r2SCAN+rVV10 predicts that the reaction Ta-O + H2 → Ta-H + H-O of one molecule with one Ta-O bond in Ta₂O₅ in non-crystalline form (for cleavage of one 1.92 Å bond selected for a low transition-state energy, where the attacked Ta has 5 O neighbors and the departing O has 2 Ta neighbors, with an Ta–O–Ta angle of 132°) (remark: this method missed its lab check on reaction energies; a learned potential made the glass; the search is unsure in glasses with a metal; reducing the cations instead may be far more favourable; the attacked bond doesn't fully break) has a reaction free energy ΔG (T = 25 °C, p = 1 bar for each gas) of 0.99 eV, a reaction free energy ΔG (T = 400 °C, p = 1 bar for each gas) of 1.46 eV and a reaction free energy ΔG (T = 900 °C, p = 1 bar for each gas) of 2.09 eV.

DD-RSH-CAM predicts that Er on Ga's site in zinc-blende GaAs in F-43m (remark: a further charge may be stable) has an only thermodynamically stable charge state of 0.00 e.